{"formula": "MgGa2SiAs4", "sg": "I-42m", "case": "P on Si's site, in the growth that favours it most", "xc": "r²SCAN with HSE06 band edges", "defect formation energy at mid-gap [eV]": 1.11}